{"compound": "Si(111) terminated with 2/3 Br and 1/3 CN under −1% strain", "method": "VASP (PBE)", "grafting energy [eV per site]": -0.403, "ionisation potential [eV]": 6.41, "electron affinity [eV]": 5.93}